We ran PW91 on the (110) surface plane of hafnium zirconium nitride HfZrN2 in P4/mmm (6.8 Å thick film) (remark: doubtful: it includes the strain energy of another functional's geometry) and found that its surface energy is 1.35 J/m².
When intermetallic NiAl(11-20) surface in R-3m (5.4 Å thick film) is calculated with DFT-PBEsol, the density of states within about 0.2 eV of the Fermi level is 0.589 states/eV per atom.